Simulation summary

- the aqueous cleavage of the Ge-N bond of Ge(OH)3-NHGe(OH)3 (a cluster model of the oxidised surface of a nitride of Ge) by acid hydrolysis with H3O⁺, 3 further explicit waters, etchant at 1 mol/L, associative path: LC-ωPBE-D3(BJ)/SMD//B3LYP-D4 (remark: this method missed its lab check) G$_{rel}$ of the reactant complex (RC) at 25 °C, with the infinitely separated reactants set to zero 22.0 kJ mol⁻¹, ΔG of TS1 for Ge-O bond formation at 25 °C with respect to the separate reactants 34.7 kJ mol⁻¹, relative Gibbs energy of the intermediate adduct (25 °C, separated reactants taken as zero) 20.8 kJ mol⁻¹, free-energy change from the separated reactants to the second transition state (Ge–N bond scission accompanied by hydrogen transfer) at 25 °C 45.4 kJ mol⁻¹, ΔG(separated reactants → product complex) at 25 °C -17.2 kJ mol⁻¹
- Mo impurity at the hcp-Ru Σ13(31-40)[0001] STGB, substitutional at a Ru site 0.7 Å from the GB plane, one solute per 0.83 nm²: r2SCAN (remark: this method missed its lab check) segregation energy ΔE$_{seg}$ from a bulk Ru substitutional site (negative if bound) -0.29 eV
- an isolated pair of neutral C and Sc atoms, lowest electronic state found, spin-unrestricted: scalar-relativistic MP2 (remark: unlike r2SCAN's) number of unpaired electrons (n$_α$ − n$_β$) at r = 0.15 Å 3, number of unpaired electrons (n$_α$ − n$_β$) at r = 0.2 Å 1
- tetragonal P42/nmc phase of HfO$_2$ with Gd (12.5% of cation sites) and Ge (6.25% of cation sites), charge-balanced by vacancies on 3.12% of the O sublattice, 0 GPa, Hf$_{26}$Gd$_4$Ge$_2$O$_{62}$ quasirandom supercell, single configuration: HSE06 on r²SCAN+rVV10 geometries (remark: the same calculation in r2SCAN+rVV10 missed its lab check; the tetragonal cell is distorted, and is tetragonal only on average) total energy relative to the ferroelectric orthorhombic phase (Pca21) -39.1 meV per formula unit
- H2S adsorbed on dried amorphous SiO2, with strained, exposed Si and 1.4 free OH per nm², coverage 0.69 per nm², intact: r²SCAN+rVV10 (remark: one small patch, and a learned potential made the glass; the surface is metastable, as it has a lower form) shortest S-Si bond length between adsorbate and surface 2.41 Å, largest change in S-H bond length on adsorption 0.004 Å
- β-silicon nitride, N vacancy (V$_{N}$), charge +2, spin 1/2, on the N site with 3 Si at a mean 1.73 Å, about Cs symmetry, nucleus: Si with 3 N at 1.68 Å, with the most spin: r²SCAN on HSE06 geometries (remark: this charge is never the stable one) Voronoi atomic spin population ρ 0.210 electrons
- Pca2_1 Hf$_{0.5}$Zr$_{0.5}$O$_2$ (100) slab in vacuum (6 cation layers), [001] polar axis, Hf and Zr on alternating atomic planes, NH$_3$ adsorbed on both surfaces at 1 per 26 Å² each: PBEsol on r²SCAN+rVV10 geometries (remark: not checked against measurements; sensitive to the arrangement of H) vacuum level (VL) offset of the +P face with respect to the −P face -0.21 eV
- Al$_3$N$_4$Y [Cm, No. 8], Cu-on-Y substitution (Cu$_{Y}$), chemically ordered alloy: r²SCAN with HSE06 band edges (remark: this method missed its lab check on levels) zero-phonon line for electron capture in charge state 0 1.91 eV, reorganisation energy λ for electron capture by a centre of charge 0 0.42 eV, mean phonon energy ħω for electron capture at q = 0 74 meV, lower bound on the HR factor for electron capture at charge 0 5.7, classical barrier height E$_b$ for radiationless electron capture at defect charge 0 1.31 eV, photoluminescence linewidth at 300 K for recombination of a conduction-band electron with the defect in charge state 0 0.44 eV
- 2×1-reconstructed Ge(001), otherwise H-terminated, reaction SiH3* → SiH* + H2(g) (elimination from an adsorbed fragment; the group's H leaves with one of its own H atoms) at the two atoms of one dimer (Ge-SiH3 and Ge-H), surface cell area 2.56 nm²: transition-state theory on RPBE//r²SCAN+rVV10 (remark: not checked against measurements) common logarithm of the reaction rate constant over the barrier (s⁻¹) at T = 300 °C -4.5, common logarithm of the reaction rate constant over the barrier (s⁻¹) at T = 400 °C -1.8, common logarithm of the reaction rate constant over the barrier (s⁻¹) at T = 500 °C 0.2
- an isolated pair of neutral N and Mo atoms, lowest electronic state found, positive if the Mo end is positive: scalar-relativistic r²SCAN dipole moment at R = 1 Å -2.06 D, dipole moment at R = 1.1 Å -1.14 D, dipole moment at R = 1.2 Å -0.16 D, dipole moment at R = 1.3 Å 0.79 D, dipole moment at R = 1.4 Å 1.65 D, dipole moment at R = 1.5 Å 2.39 D
- the reaction Al(CH3CH(CH2)CH3)(Me-amd)* → Al(Me-amd)* + CH3CH(CH2)CH3* on Al/Ni-terminated NiAl(110), Me-amd: N,N'-dimethylacetamidinate: harmonic transition-state theory on r²SCAN+rVV10//rev-vdW-DF2 (remark: the same calculation in rev-vdW-DF2 missed its lab check on barriers) log10 of the rate constant of the forward reaction in s⁻¹ at 200 °C 5.5, log10 of the rate constant of the forward reaction in s⁻¹ at 300 °C 6.9, log10 of the rate constant of the forward reaction in s⁻¹ at 400 °C 7.9, lg(k$_{rev}$/s⁻¹) at 300 °C, site-normalised, unit coverages 10.0
- RhF$_3$ (rhodium trifluoride) [R-3c, No. 167]: r²SCAN+rVV10//rev-vdW-DF2 (remark: on a k-mesh that can miss the band edges) calculated bandgap 1.35 eV
- clean Cr$_2$O$_3$(01-12) slab, reaction Cr* + NbF5(g) → [1 Nb in Cr's place, with 2 F adsorbed]* + CrF3(g) at a top Cr atom (originally bonded to 5 O), surface unit cell of 1.32 nm²: r²SCAN+rVV10 (remark: not checked against measurements) conversion energy ΔE$_{conv}$ 0.40 eV
- bare Mo(110), Mo(CO)6 adsorbed on a full inhibitor layer of trimethylamine (bound by NMe3 → C3H8N* + ½ H2; 3.3 per nm²), less one molecule per cell,, 1.54 nm² cell, gas at 10 Pa: transition-state theory on r²SCAN+rVV10 (remark: not checked against measurements; with estimated vibrations) log10 of the fractional coverage of physisorbed or chemisorbed intact molecules in equilibrium with the gas at 250 °C, not counting reactions -8.9
- Ag$_2$CaGe$_2$ [I4/mmm, No. 139]: r2SCAN (remark: not checked against measurements) Ca s-state weight in the summed PDOS at E$_F$ 1 %, percentage Ca p character of the projected density of states at the Fermi level 1 %, Ca d-orbital share of the PDOS at E$_F$ 7 %, Ag s-state weight in the summed PDOS at E$_F$ 4 %, percentage Ag p character of the projected density of states at the Fermi level 5 %, Ag d-orbital share of the PDOS at E$_F$ 12 %
- an O vacancy in a stack of amorphous HfO2 between W(110) electrodes with 6.2 more O per nm², 1.4 Å from the electrode's outer plane at interface 2, at a site bonded to 1 Hf + 3 W, 8.8×10¹³ per cm²: PBEsol (remark: one site in one model; only its sign was checked against measurements) change in n-type Schottky barrier height, ΔSBH_n (positive with rising EWF) 0.09 eV
- RuAl (ruthenium aluminide) [Pm-3m, No. 221], [011]-oriented step edge on the aluminum-terminated (100) face, for the Al atom having 6 neighbors in a 3.09 Å radius, one-layer steps separated by 10.5 Å terraces on vicinal (5 -1 1), unreconstructed and stoichiometric, minimum-energy edge termination in PBEsol with chemical potentials halfway between their limits, edge atom with fewest neighbors is Al with 6: PBEsol outward displacement from the bulk position normal to the vicinal surface -0.27 Å, mean bond strain with respect to the bulk crystal -1.6 %
- one Cu atom on a free-standing pristine SnS$_2$ monolayer with the octahedral 1T structure: r²SCAN+rVV10 (remark: this method missed its lab check) E$_{sheet}$ + E$_{free}$ atom − E$_{sheet}$+atom at the most stable site 3.16 eV, energy of the transition state for crossing the sheet, with the free atom as zero -1.03 eV, energy at the most stable site relative to bulk Cu 0.97 eV, formation energy of the pass-through transition state, referenced to bulk Cu 3.11 eV
- gaseous Ga2(NEt2)2(tBu)2Cl2 in the saturated vapor over solid Ga2(NEt2)2(tBu)2Cl2, molecular crystal in the P-1 structure, primitive cell of 1 formula unit: r²SCAN-D4//rev-vdW-DF2 (remark: the same calculation in rev-vdW-DF2 missed its lab check on differences between like compounds; melting and decomposition are ignored; this method overstates metal-organics' vapor pressures, on average over tenfold; a very soft mode may overstate the entropy and pressure) amount fraction at the temperature at which the equilibrium vapour pressure is 1 Torr 1
- Ga-Zn-O in the amorphous phase (Ga:Zn at. ratio 2:1), O atom (bonded to 3 Ga; 3.15 Å from the defect) at an O vacancy (charge +2; the missing O was bonded to 3 Ga; nearest metals Ga at 2.2 Å, Ga at 2.2 Å, Ga at 2.8 Å, Ga at 3.3 Å and Zn at 3.4 Å): r2SCAN (remark: such values missed their lab check; a learned potential made the glass; includes a lasting rearrangement of the glass; the sign means little, as η is near 1) NQCC C_Q for ¹⁷O 4.66 MHz, asymmetry parameter of the nuclear quadrupole interaction 0.90
- gas-phase dissociation GaH3(NHMe2) → GaH3 + HNMe2: CCSD(T)//ωB97X-D3(BJ) (remark: not checked against measurements) bond dissociation energy (BDE) at 0 K 1.11 eV
- reaction CF$_2$BrCF$_2$Br(g) + e⁻ → CF$_2$BrCFBr⁺(g) + F(g) + 2e⁻, parent molecule: 1,2-dibromotetrafluoroethane: PBE0-D3(BJ)//ωB97X-D3(BJ) 0 K thermochemical limit for the reaction 13.17 eV
- the gas-phase reaction MoEt6 + NH3 → MoEt5(NH2) + C2H6: PBE0-D3(BJ) magnitude of the imaginary vibrational frequency at the first-order saddle point 1442 1/cm, N-H distance of the breaking bond at the TS 1.313 Å, Mo-C distance of the breaking bond at the TS 2.621 Å, d(C-H) of the forming bond in the transition state 1.392 Å, d(Mo-N) of the forming bond in the transition state 2.181 Å
- aqueous Si-O scission with the HF/H$_3$O⁺ pair as the etchant (Si(OH)F$_2$-OSi(OH)$_3$ cluster for SiO$_2$), 3 additional explicit water molecules, 1 M preassociated etchant, associative pathway: B3LYP-D4/C-PCM (remark: this method missed its lab check) free energy rise between the two structures that determine the ωB97M-V barrier (25 °C) 43.9 kJ mol⁻¹